{"formula": "Bi2Tl", "sg": "P6/mmm", "xc": "PW91", "remark": "doubtful", "mean Fermi velocity ⟨vF⟩ [10⁵ m/s]": 10.01}